Be₃ZnSeTe₃ (Pm, monoclinic)
functional: DFT-r2SCAN
E_form: -0.54 eV/atom